Computed values

| compound | space group | case | theory | remark | result |
|---|---|---|---|---|---|
| the aqueous cleavage of the Si-O bond of Si(OSiH3)(OH)2-OSiH3 (a cluster model of SiO2) by water (helped by NH3) | - | 3 further explicit waters, etchant at 1 mol/L, associative path | B3LYP-D4/C-PCM | this method missed its lab check | ΔG(lower → upper point) at T = 25 °C using the barrier-determining pair from ωB97M-V 70.3 kJ mol⁻¹ |
| Si(110) with H termination away from the reaction site | - | reaction Sb(CH3)3(g) → Sb(CH3)2* + CH3* (dissociative adsorption) at two bonded surface atoms (bare Si and bare Si), 1.25 nm² slab cell | rev-vdW-DF2//r²SCAN+rVV10 | not checked against measurements | E_ads before reaction (negative = bound) -1.15 eV; ΔE_rxn from the separated reactants to the product -2.44 eV |
| gas-phase dissociative electron attachment e⁻ + InMe2(vinyl) → InMe2⁻ + C2H3 | - | - | PBE0-D3(BJ)//ωB97X-D3(BJ) | not checked against measurements | thermochemical reaction threshold ΔE(0 K) 1.79 eV |
| SiO2 (amorphous, 4.1 surface OH per nm²) | - | N atom (in C12H33HfN4; bonded to H, 2 C and Hf; donating an H bond to O) of reacted Hf(NEtMe)4 (turned into C12H33HfN4 (with H from the slab, on O)), adsorbed at a surface density of 0.69 × 10¹⁴ per cm² | r²SCAN ΔSCF on r²SCAN+rVV10 geometries | its lab check passed, but had no case like this; one small patch, and a learned potential made the glass; the surface is metastable, as it has a lower form; other products may be lower | N 1s BE (vs. E_vac of the adsorbate-free surface, one-point calibration to experiment) 404.70 eV |
| reaction Mo(N(CH3)2)3N* + H* → Mo(N(CH3)2)2N* + HN(CH3)2* on Mo/N-terminated β-Mo2N(001) | - | - | harmonic transition-state theory on r²SCAN+rVV10//rev-vdW-DF2 | the same calculation in rev-vdW-DF2 missed its lab check on barriers | log10(kf/s⁻¹) at 200 °C, per site at unit coverages -4.4; log10(kf/s⁻¹) at 300 °C, per site at unit coverages -1.3; log10(kf/s⁻¹) at 400 °C, per site at unit coverages 0.8; log10(k_rev/s⁻¹) at 300 °C, per site at unit coverages -0.5 |
| HfCl4 adsorbed on bare AlN(10-10) | - | coverage 1.08 per nm², intact | r²SCAN+rVV10 | - | length of the shortest adsorbate-to-surface Cl-Al bond 2.29 Å; length of the shortest adsorbate-to-surface Hf-N bond 2.08 Å; largest Hf-Cl bond length change, adsorbed minus free molecule 0.350 Å |
| O_i defect in amorphous Ga-Zn oxide, cation ratio Ga:Zn = 5:1 | - | at a site where it rests at charge 0 as a peroxide ion, with O bonded to Ga at 1.94 Å, Ga at 2.27 Å, and O bonded to Ga at 1.92 Å, Zn at 2.25 Å, Ga at 2.32 Å | HISS | a learned potential made the glass; not checked against measurements, and a related check on crystals missed; a single hole may be bound too weakly; one site in one model | charge-state transition level (1−/0) under the CBM 2.47 eV; charge-state transition level (2−/1−) under the CBM 2.26 eV; charge-state transition level (1−/0) referenced to the VBM 1.85 eV; charge-state transition level (2−/1−) referenced to the VBM 2.07 eV |
| transition state for the gas-phase abstraction reaction Zn(C2H5)2 + OH → Zn(C2H4)(C2H5) + H2O | - | reaction path with spin multiplicity 2 | ωB97X-D3(BJ) | - | absolute value of the imaginary frequency 1286 cm^-1; Zn–O distance for the extra bond between the two reactants 1.97 Å; MBO of the extra Zn–O bond between the two reactants 0.52; sum of Hirshfeld charges on the atoms of the first reactant 0.18 e; summed atomic spin populations Σρ_spin of the reactant 1 fragment 0.89 |
| aqueous conversion of [CuBr(H2O)4]⁺ (square pyramidal, doublet) to [CuBr(H2O)5]⁺ (octahedral, doublet) | - | reaction balanced with liquid water | ωB97M-V/SMD//B3LYP-D4 with no outer waters | not checked against measurements | Gibbs energy change under standard-state conditions at 25 °C 5.0 kJ mol⁻¹ |
| amorphous In-Ga-Zn oxide (In:Ga:Zn = 1:3:2) | - | O atom (bonded to 1 Ga and 2 Zn; 3.24 Å from the defect) at interstitial H (charge -1; as a hydroxyl; nearest metals Ga at 2.4 Å, In at 2.7 Å, In at 2.8 Å, Ga at 3.1 Å and Zn at 3.4 Å) | LAK on r²SCAN geometries | such values missed their lab check; a learned potential made the glass; metals trap two of the electrons, and in HSE06 such forms are almost never as stable as charge +1 | ¹⁷O quadrupole coupling constant (C_Q) 4.49 MHz |
| S incorporated at one Si lattice site lying 4.2 Å under the mixed Ru/Si termination of CsCl-type RuSi(110) | - | - | r²SCAN+rVV10 on rescaled rev-vdW-DF2 geometries | the same calculation in rev-vdW-DF2 missed its lab check on pure metals | substitutional formation energy E_f (μ_S from gaseous H2S minus H2, μ_Si from bulk solid Si) 2.44 eV |
| hafnium dioxide | Pca21, No. 29 | point defect Mo_i | DD-RSH-CAM | a lower state may be missing; less sure for a partly filled d or f shell; this method missed its lab check | charge-state transition level (1+/2+) referenced to the VBM 4.05 eV; charge-state transition level (1+/2+) under the CBM 3.06 eV; charge-state transition level (0/1+) referenced to the VBM 5.04 eV; charge-state transition level (0/1+) under the CBM 2.06 eV |